SrCaSnN (Cmcm), (010) surface, ending in half a plane of Sr over Sn
functional: r2SCAN
work function: 2.19 eV